clean TiN (100) facet, reaction MoCl5 → MoCl4* + Cl* at a full inhibitor layer of 2,2,6,6-tetramethyl-3,5-heptanedione (enol) (bound by Hthd → C11H19O2* + ½ H2; 1.7 per nm²), less one molecule per cell,, 1.78 nm² periodic slab model
functional: optB88-vdW//r2SCAN+rVV10
remark: not checked against measurements; its electronic state is in doubt
saddle-point energy relative to the isolated reactants: -5.32 eV
reaction barrier from the adsorbed state: 0.79 eV
change in transition-state energy due to the inhibitor (inhibited − uninhibited, most favorable site on each): -0.26 eV
reaction energy from the separated reactants to the adsorbed products: -6.09 eV

a-HfO₂ slab with 6.7 surface OH per nm², reaction GeCl4 → GeCl3* + Cl*, 1.19 nm² periodic slab model
functional: r2SCAN+rVV10
remark: one patch of a glass that a learned potential made
r(Ge–O) for the bond formed, product structure: 1.81 Å
r(Cl–Hf) for the bond formed, product structure: 2.57 Å

clean W(110), reaction [C4H9S]* + Zr(NMe2)4 → NMe2* + [C4H9S]Zr(NMe2)3 (Zr(NMe2)4 = tetrakis(dimethylamido)zirconium) at a full inhibitor layer of butanethiol (bound by BuSH → C4H9S* + ½ H2; 6.1 per nm²), less one molecule per cell,, 1.48 nm² periodic slab model
functional: rev-vdW-DF2//r2SCAN+rVV10
remark: not checked against measurements; from a constrained structure, not a true saddle; the reference layer relaxed to a lower form
saddle-point energy relative to the isolated reactants: 5.00 eV
reaction barrier from the adsorbed state: 5.59 eV

a-SiO₂ slab with 4.1 surface OH per nm², reaction CCTBA → Co2(CO)5(C6H10)* + CO (CCTBA = dicobalt hexacarbonyl tert-butylacetylene) at a full inhibitor layer of (dimethylamino)trimethylsilane (bound by SiMe3(NMe2) + H* → SiC3H9* + C2H7N; 2.8 per nm²), 1.45 nm² periodic slab model
functional: optB88-vdW//r2SCAN+rVV10
remark: not checked against measurements; from a constrained structure, not a true saddle; one patch of a glass that a learned potential made; the slab has a lower form
saddle-point energy relative to the isolated reactants: 3.17 eV
reaction barrier from the adsorbed state: 4.08 eV
change in transition-state energy due to the inhibitor (inhibited − uninhibited, most favorable site on each): 2.91 eV

β-Si3N4(0001) with 6.0 OH and 6.0 NH per nm², carrying the product of O-H* + Ru(acac)2(CO)2 → O-Ru(acac)(CO)2* + Hacac, reaction Ru(acac)(CO)2* + H2 → RuH(CO)2* + Hacac, 1.50 nm² supercell, gas pressure 10 Pa
functional: transition-state theory on HSE06-D3(BJ)//r2SCAN+rVV10
remark: not checked against measurements; the precursor's own reaction is doubtful; the slab has a lower form
log10 of the net rate per site in s⁻¹ at 150 °C, ignoring competing reactions: -1.4
log10 of the net rate per site in s⁻¹ at 250 °C, ignoring competing reactions: -0.7
log10 of the net rate per site in s⁻¹ at 350 °C, ignoring competing reactions: -0.2
log10 of the net rate per site in s⁻¹ at 450 °C, ignoring competing reactions: 0.1

a-TiO₂ slab with 4.1 surface OH per nm², TiCl4 adsorbed on a full inhibitor layer of acetylacetone (enol) (bound by Hacac + OH* → C5H7O2* + H2O; 2.0 per nm²), less one molecule per cell,, 1.46 nm² periodic slab model
functional: rev-vdW-DF2//r2SCAN+rVV10
remark: not checked against measurements; a better pose may have been missed; one patch of a glass that a learned potential made
non-dissociative adsorption energy (negative if bound): -0.67 eV

bare Ru(0001), reaction C6H5S* + H2O → PhSH + OH* at a full inhibitor layer of benzenethiol (bound by PhSH → C6H5S* + ½ H2; 1.9 per nm²), 1.57 nm² cell, gas at 10 Pa
functional: transition-state theory on optB88-vdW//r2SCAN+rVV10
remark: r2SCAN+rVV10 missed its lab check on layers' densities and losses
Arrhenius activation energy at 250 °C, relative to the adsorbed state: 0.87 eV
log10 of the rate constant from the adsorbed state in s⁻¹ at 250 °C: 2.4
decadic logarithm of the reverse reaction rate constant, k in s⁻¹, at 250 °C: 12.6
k_B T² d ln k_des/dT for the gaseous product at 250 °C: 2.56 eV
log10 of the desorption rate constant of the gaseous product in s⁻¹ at 250 °C: -5.2
log10 of the reaction probability at 250 °C: -27.3

clean Cu(111), HfCl4 adsorbed on a full inhibitor layer of FC6H4NH2 (bound by FC6H4NH2 → C6H5NF* + ½ H2; 5.4 per nm²), 1.48 nm² supercell, gas pressure 10 Pa
functional: transition-state theory on r2SCAN+rVV10
remark: not checked against measurements; with estimated vibrations
log10 of the equilibrium fractional coverage by the intact molecule at 250 °C, ignoring reactions: -8.8

a-Al₂O₃ slab with 7.2 surface OH per nm², reaction O-[C4H11Si]* + MoO2Cl2 → O-MoOCl2(O[C4H11Si])* at a full inhibitor layer of butylsilane (bound by SiH3(nBu) + H* → SiC4H11* + H2; 2.7 per nm²), less one molecule per cell,, 1.11 nm² supercell, gas pressure 10 Pa
functional: transition-state theory on optB88-vdW//r2SCAN+rVV10
remark: not checked against measurements; an unconfirmed saddle; one patch of a glass that a learned potential made; the product can fall back, so it assumes a further step that takes 1 s; the slab has a lower form; the top may be a constrained point on the way into the layer; with estimated vibrations
log10 of the net rate per site in s⁻¹ at 250 °C, ignoring competing reactions: -4.4
log10 of the net rate per site in s⁻¹ at 400 °C, ignoring competing reactions: -6.6
log10 of the net rate per site in s⁻¹ at 550 °C, ignoring competing reactions: -8.0

Mo(110) with a (2×1) overlayer of 0.5 ML O in threefold hollow sites, reaction [C4H9S]* + HfCl4 → Cl* + [C4H9S]HfCl3* at a full inhibitor layer of butanethiol (bound by BuSH → C4H9S* + ½ H2; 5.0 per nm²), less one molecule per cell,, 1.82 nm² supercell, gas pressure 10 Pa
functional: transition-state theory on optB88-vdW//r2SCAN+rVV10
remark: not checked against measurements; from a constrained structure, not a true saddle; the reference layer relaxed to a lower form; the top may be a constrained point on the way into the layer; with estimated vibrations
Arrhenius activation energy at 250 °C, relative to the adsorbed state: 0.30 eV
log10 of the rate constant from the adsorbed state in s⁻¹ at 250 °C: 9.1
decadic logarithm of the reverse reaction rate constant, k in s⁻¹, at 250 °C: 1.9
log10(r_fwd / s⁻¹) per site at 250 °C, reverse reaction neglected: 1.2

wurtzite CoO(0001) with 5.7 bridging OH per nm² (a model of cobalt's native oxide), carrying the product of Ru(dmbd)(CO)3 → Ru(dmbd)(CO)2* + CO, H2 adsorbed, 1.40 nm² periodic slab model
functional: transition-state theory on r2SCAN+rVV10
remark: not checked against measurements
Arrhenius parameter E_a of molecular desorption at 250 °C: 0.03 eV
log10 of the desorption prefactor of the molecularly adsorbed species in s⁻¹ at 250 °C: 13.1
150 °C rate constant for desorption as the intact molecule, as log10(k/s⁻¹): 12.8
250 °C rate constant for desorption as the intact molecule, as log10(k/s⁻¹): 12.8
350 °C rate constant for desorption as the intact molecule, as log10(k/s⁻¹): 12.9
450 °C rate constant for desorption as the intact molecule, as log10(k/s⁻¹): 12.9